At the rVV10 level, Ni$_5$SiAs (space group P4/mmm) shows a density of states N(E) averaged over approximately E$_F$ ± 0.4 eV of 0.537 states/eV per atom.
According to r2SCAN+D3(BJ), V$_2$LiNaSe$_3$S (space group C2/m) (remark: doubtful: it includes the strain energy of another functional's geometry) has a NaLiV$_2$S$_4$–NaLiV$_2$Se$_4$ mixing energy (P$\bar{3}$m1 endmembers as reference) of 8.542 meV/atom.
According to DFT-PBEsol, neutral antisite Co on the S sublattice (CoS) in cobalt phosphosulfide (CoPS) (space group Pmn2$_1$) (24-atom supercell, referenced to the pure elements) (remark: doubtful) has a defect formation energy of 3.5 eV.
At the HSE12s level, the W$_5$Ta(100) surface (space group C2/m) (9.5 Å slab) shows a density of states N(E) averaged over approximately E$_F$ ± 0.2 eV of 0.593 states/eV per atom.
According to DFT-r2SCAN, NbTa$_2$Te$_4$ (space group Pm) has a calculated E$_{gap}$ of 0.0 eV.
According to r2SCAN+rVV10, a neutral Ge-site vacancy (VGe) (next to 10 Ni) in Ni$_6$CoGe$_4$ (space group P3m1) (supercell of 33 atoms) has a density of states N(E) averaged over approximately E$_F$ ± 0.4 eV of 0.702 states/eV per atom.
According to DFT-PBEsol, the Pd$_2$UGe$_2$(100) surface (space group I4/mmm) (4.1 Å slab) (remark: not the ground state) has a WF of 4.4 eV.
At the HSE06+D3(BJ) level, a sheet of In2SSe2 (space group C2/m) (1 layer) shows a CBM depth below vacuum of 4.3 eV.
At the DFT-r2SCAN level, an ultrathin sheet of GaInTe$_2$ (remark: doubtful) shows a CBM depth below vacuum of 4.0 eV.
According to evGW0@r2SCAN, HgAg$_2$SiS$_4$ (space group I$\bar{4}$2m) has a calculated E$_{gap}$ of 1.6 eV.
According to optB88-vdW, the Zn$_2$BaAsSb(100) surface (space group P4/nmm) (9.7 Å slab) has a WF of 3.6 eV.
At the r2SCAN+D3(BJ)-ATM level, a neutral I-site vacancy (VI) (site 2 of 3) in CuI$_3$ (space group P$\bar{1}$) (supercell of 32 atoms) shows a density of states N(E) averaged over approximately E$_F$ ± 0.4 eV of 0.570 states/eV per atom.
According to DFT-r2SCAN, the (010) surface of TaIr2 (space group Cmmm) (6.0 Å film) has an E$_{surf}$ of 3.3 J m⁻².
At the DFT (LDA) level, a neutral Zn self-interstitial (Zn$_\text{i}$) in zinc polonide (ZnPo) (space group F$\bar{4}$3m) (supercell of 32 atoms) shows a total magnetic moment per cell of 0.000 Bohr magnetons and a largest on-site spin moment of 0.000 Bohr magnetons.
According to DFT-PBEsol, the Ac$_2$MgO$_4$(100) surface (space group I4/mmm) (3.9 Å slab) has an IP of 4.2 eV.
At the DFT-r2SCAN level, hafnium diantimonide (HfSb$_2$) (space group I4/mcm) shows an a-axis length of 6.812 Å, a c of 6.179 Å, a D$_{calc}$ of 9.777 g/cm³, an average nearest-neighbor distance of 2.904 Å and a minimum distance between any two atoms of 2.843 Å.
According to DFT-HSE06, neutral antisite Ir on the Al sublattice (IrAl) (11-fold site) in Al$_5$IrHf (space group P4/mmm) (56-atom supercell, referenced to the pure elements) (remark: doubtful: it includes the strain energy of another functional's geometry) has a defect formation energy of -0.6 eV.
At the r2SCAN+D3(BJ) level, TaSn$_2$TiSe$_5$S$_3$ (space group Pm) shows a D$_{calc}$ of 5.577 g/cm³, an average nearest-neighbor distance of 2.529 Å, an a-axis length of 6.007 Å, a lattice parameter b of 3.613 Å, a c of 13.14 Å and a lattice angle β of the conventional cell of 90.47 deg.
At the DFT-PBEsol level, the (110) surface of Hg2SeTe (space group Pmn21) (12.0 Å film) (remark: doubtful: the cells may differ in a second way, such as a distortion that only some of them made, so their differences needn't come from the stated change) shows an IP of 5.2 eV.
At the DFT-PBEsol level, Sn substituting for Si (next to 4 Ge, 1 Mo, 1 Si and 4 W) in WMoGeSi3 (space group P4mm) (1 in 12) shows a substitution energy E$_{sub}$ of 1.8 eV.
At the r2SCAN+SOC level, GdSnO (space group P4/nmm) (remark: doubtful) shows a density of states N(E) averaged over approximately E$_F$ ± 0.4 eV of 0.213 states/eV per atom.
At the DFT-r2SCAN level, a neutral Sb self-interstitial (Sb$_\text{i}$) in CaLiSb (space group Pnma) (24-atom supercell, referenced to the pure elements) (remark: doubtful) shows a defect formation energy of 3.2 eV.
According to DFT-PBEsol, a neutral Te-on-Mn antisite (next to 6 Te and 1 Ti) in Mn2TiCrTe6 (space group R3) (30-atom cell) has a density of states N(E) averaged over approximately E$_F$ ± 0.4 eV of 0.704 states/eV per atom, a spin polarisation of the electronic states near the Fermi level of 2.85 %, a total magnetic moment per cell of 2.65 Bohr magnetons and a largest on-site spin moment of 3.205 Bohr magnetons.
According to DFT-PBEsol, Er substituting for Ru in RuO2 (space group P42/mnm) (1 in 8) has a density of states N(E) averaged over approximately E$_F$ ± 0.4 eV of 0.741 states/eV per atom, a spin polarisation of the electronic states near the Fermi level of -18.05 %, a total magnetic moment per cell of 2.342 Bohr magnetons and a largest on-site spin moment of 2.755 Bohr magnetons.